First-principles data

We ran PET-OMat-S+D3(BJ) (machine-learned potential) on MgAl2Se2S2 in C2 and found that its Voigt–Reuss–Hill shear modulus is 21.29 GPa, its polycrystalline Young's modulus (Hill) is 55.05 GPa, its highest Γ-point phonon frequency of the simulation cell is 462.9 1/cm, its E_mix (ref. MgAl2Se4 and MgAl2S4, both I-42m) is 2.341 meV atom⁻¹, its polycrystalline Poisson's ratio ν (Hill average) is 0.293 and its polycrystalline P-wave velocity is 4.820 km s⁻¹. We ran SevenNet-0 (machine-learned potential) on AgIrO6Pt2 in R3, No. 146 and found that its Voigt–Reuss–Hill shear modulus is 27.03 GPa, its polycrystalline Young's modulus (Hill) is 75.63 GPa, its elastic stiffness c11 is 186.3 GPa, its elastic stiffness c12 is 139.8 GPa, its elastic stiffness c13 is 96.21 GPa and its elastic stiffness c33 is 131.4 GPa. We ran PET-OMAD-S (machine-learned potential) on ordered Ba1.5Sr1.5Mg in Immm, No. 71 and found that its Voigt–Reuss–Hill shear modulus is 8.31 GPa, its polycrystalline Young's modulus (Hill) is 20.10 GPa, its polycrystalline Poisson's ratio ν (Hill average) is 0.209, its polycrystalline P-wave velocity is 2.646 km s⁻¹, its polycrystalline transverse sound velocity is 1.604 km s⁻¹ and its Debye temperature (elastic) is 146.8 K. We ran MACE-MPA-0 (machine-learned potential) on IK2O6Y in Fm-3m, No. 225 and found that its Voigt–Reuss–Hill shear modulus is 67.18 GPa, its polycrystalline Young's modulus (Hill) is 167.5 GPa, its elastic stiffness c11 is 226.8 GPa, its elastic stiffness c12 is 51.69 GPa, its elastic stiffness c44 is 56.23 GPa and its polycrystalline Poisson's ratio ν (Hill average) is 0.246.